First-principles data

When MgAgAs-type ErNiSb is calculated with DFT-r2SCAN, the mean net atomic charge of Er from Bader analysis is 1.54 e, the mean net atomic charge of Ni from Bader analysis is -0.74 e and the mean net atomic charge of Sb from Bader analysis is -0.80 e. When AuPaCl6 in P-1 is calculated with r2SCAN+rVV10, the mean net atomic charge of Au from Bader analysis is 0.39 e, the mean net atomic charge of Pa from Bader analysis is 2.64 e and the mean net atomic charge of Cl from Bader analysis is -0.50 e. We ran DFT-r2SCAN on Cs2NaFe(CN)6 in P2_1/c and found that its mean net atomic charge of Cs from Bader analysis is 0.91 e, its mean net atomic charge of Na from Bader analysis is 0.90 e, its mean net atomic charge of Fe from Bader analysis is 1.22 e, its mean net atomic charge of C from Bader analysis is 0.80 e and its mean net atomic charge of N from Bader analysis is -1.46 e. We ran DFT-r2SCAN on LaMg9Al3 in C2/m and found that its mean net atomic charge of La from Bader analysis is 1.08 e, its mean net atomic charge of Mg from Bader analysis is 1.08 e and its mean net atomic charge of Al from Bader analysis is -3.37 e. We ran DFT-r2SCAN on CsLiHfS3 in Cmcm and found that its mean net atomic charge of Cs from Bader analysis is 0.82 e, its mean net atomic charge of Li from Bader analysis is 0.86 e, its mean net atomic charge of Hf from Bader analysis is 2.27 e and its mean net atomic charge of S from Bader analysis is -1.32 e. We ran r2SCAN+rVV10 on ordered MoTe1.5Se0.5 in P-6m2 and found that its mean net atomic charge of Mo from Bader analysis is 0.77 e, its mean net atomic charge of Te from Bader analysis is -0.32 e and its mean net atomic charge of Se from Bader analysis is -0.57 e. We ran DFT-r2SCAN on Sc3Ru2RhAl3 in P-62m and found that its mean net atomic charge of Sc from Bader analysis is 1.56 e, its mean net atomic charge of Ru from Bader analysis is -2.75 e, its mean net atomic charge of Rh from Bader analysis is -3.47 e and its mean net atomic charge of Al from Bader analysis is 1.43 e. When Zr6ZnIn in Pm-3 is calculated with DFT-r2SCAN, the mean net atomic charge of Zr from Bader analysis is 0.51 e, the mean net atomic charge of Zn from Bader analysis is -1.47 e and the mean net atomic charge of In from Bader analysis is -1.62 e. When Cs3Sc2Cl9 in R-3c is calculated with r2SCAN+rVV10, the mean net atomic charge of Cs from Bader analysis is 0.88 e, the mean net atomic charge of Sc from Bader analysis is 2.00 e and the mean net atomic charge of Cl from Bader analysis is -0.74 e. When Ba4YMg5 in P4/mmm is calculated with DFT-r2SCAN, the mean net atomic charge of Ba from Bader analysis is 0.88 e, the mean net atomic charge of Y from Bader analysis is 0.89 e and the mean net atomic charge of Mg from Bader analysis is -0.88 e. When C18H14Cl2CoN4 in Pc is calculated with r2SCAN+rVV10, the mean net atomic charge of Co from Bader analysis is 1.21 e, the mean net atomic charge of C from Bader analysis is 0.12 e, the mean net atomic charge of N from Bader analysis is -0.87 e, the mean net atomic charge of H from Bader analysis is 0.10 e and the mean net atomic charge of Cl from Bader analysis is -0.69 e. When Hf2GaAs3 in P-4m2 is calculated with DFT-r2SCAN, the mean net atomic charge of Hf from Bader analysis is 1.69 e, the mean net atomic charge of Ga from Bader analysis is -0.08 e and the mean net atomic charge of As from Bader analysis is -1.10 e.